orthorhombic lithium metagermanate (Li2GeO3) [Cmc21] by r²SCAN, for one domain at 0 K -> size of the longitudinal piezoelectric coefficient d along c 11.0 pC/N
rhombohedral Ba2Sr2Ti3GeO12 [R-3m] by a symmetry test for piezoelectricity -> size of the longitudinal piezoelectric coefficient d along c 0.0 pC/N, largest coupling of a longitudinal thickness vibration 0.0 %, largest longitudinal piezoelectric strain coefficient 0.0 pC/N, largest longitudinal piezoelectric stress coefficient 0.00 C/m², largest transverse coefficient e31,f of a clamped film 0.00 C/m², largest longitudinal piezoelectric voltage coefficient 0 mV m/N